Relaxed structures from a DFT study of Cr on In's site in InAl3As4 (P-43m)

They can include metastable forms and reference structures, such as a clean host or a free molecule. Learned potentials proposed many of the starting structures, and made any amorphous part.

A periodic cell (Al18As24CrIn5, charge -3, net moment 4 μB), relaxed in DD-RSH-CAM:
48
Lattice="-5.7807 -5.7807 5.7807 -5.7807 5.7807 5.7807 -5.7807 0 -11.5614" pbc="T T T"
As -7.289 1.503 -7.31
In -5.783 0.015 -5.812
Al -8.695 2.916 -5.834
Al -8.695 -2.909 -5.738
As -10.092 -4.302 -4.311
As -7.272 -1.489 -4.275
As -10.064 1.521 -4.286
As -13.019 4.309 -4.318
Al -11.523 -2.909 -2.917
Al -14.48 -0.064 -2.86
Al -8.684 0.022 -2.907
Al -2.852 0.055 -2.865
Al -11.609 2.911 -2.908
Al -5.787 2.883 -2.901
As -7.279 -4.276 -1.494
As -10.054 -1.491 -1.499
As -4.25 -1.511 -1.516
As -13.087 1.499 -1.501
As -7.285 1.503 -1.502
As -10.05 4.269 -1.521
Al -8.67 -2.895 0
In -11.585 0.006 -0.003
In -5.749 0.008 -0.009
Al -8.671 2.884 -0.001
As -10.065 -4.276 1.495
As -13.087 -1.508 1.506
As -7.282 -1.486 1.491
As -10.06 1.503 1.502
As -4.251 1.501 1.495
As -7.287 4.271 1.512
Al -5.815 -2.908 2.907
Al -2.86 -0.063 2.855
Al -8.655 0.024 2.901
Al -14.487 0.054 2.858
Al -11.558 2.884 2.898
Al -5.731 2.911 2.901
As -7.243 -4.302 4.301
As -10.064 -1.495 4.265
As -4.271 -1.517 4.273
As -7.275 1.522 4.279
As -4.326 4.311 4.316
Al -8.641 -2.91 5.731
Cr -5.783 -5.769 5.781
In -11.552 0.013 5.799
In -5.779 -0.027 5.776
Al -8.646 2.914 5.827
As -7.287 -1.513 7.283
As -10.05 1.501 7.303
